HSE06 run on triclinic K4ZnSi2O7 (space group P-1) finished: theoretical band gap = 4.50 eV
HSE06 run on tetragonal Na3SbS4 finished: theoretical band gap = 3.12 eV